DFT results

According to PBEsol+D3(BJ), Sn2SeSO10 (C2) (remark: doubtful: it includes the strain energy of another functional's geometry) has a mixing enthalpy with respect to C2/c SnSO5 and C2/c SnSeO5 of 4.452 meV atom⁻¹. According to r2SCAN meta-GGA, intermetallic Co2Pd5AuNi6 (C2) (remark: doubtful: it includes the strain energy of another functional's geometry) has a mixing enthalpy with respect to Imm2 CoPd3Ni3 and Imm2 CoAu3Ni3 of -11.60 meV atom⁻¹.